ωB97M-V//ωB97X-D3(BJ) run on gaseous SeMe(vinyl), name: methyl(vinyl)selenium (remark: not checked against measurements) finished: first vertical ionization energy = 8.15 eV, IP_ad = 8.02 eV
ωB97M-V//ωB97X-D3(BJ) run on gaseous CuF(NH2), name: amidofluorocopper (remark: not checked against measurements) finished: first vertical ionization energy = 10.07 eV